Calculated properties

slab model of the orthorhombic Pca21 ZrO2 (010) surface (free-standing, 2 cation layers), polar axis c, with 2 × (O replaced by 2 F) on each face per 27 Å² cell | r2SCAN+rVV10 (remark: not checked against measurements; the film left that phase as it relaxed, and what it became depends on the search) | (d_1,2 − d_bulk)/d_bulk for cation planes numbered from the surface (mean over both sides of the slab) 19.7 %
free-standing (010)-oriented film of polar orthorhombic HfO2 (Pmn21, 4 cation layers thick), indexed on a 3.4 × 5.1 × 3.8 Å cell, bare | r2SCAN+rVV10 (remark: this method missed its lab check) | (d_1,2 − d_bulk)/d_bulk for cation planes numbered from the surface (mean over both sides of the slab) 1.1 % | (d_2,3 − d_bulk)/d_bulk for cation planes numbered from the surface (mean over both sides of the slab) 0.6 %
freestanding (101)-oriented tetragonal Hf0.5Zr0.5O2 (P42/nmc) thin film with a thickness of 2 cation layers, indexed on a 3.6 × 3.6 × 5.2 Å cell, Hf and Zr in alternate planes, with 4 × (O replaced by 2 F) on each face per 45 Å² cell | r2SCAN+rVV10 (remark: not checked against measurements; the film left that phase as it relaxed, and what it became depends on the search; the phase may yet survive in DFT) | (d_1,2 − d_bulk)/d_bulk for cation planes numbered from the surface (mean over both sides of the slab) 14.4 %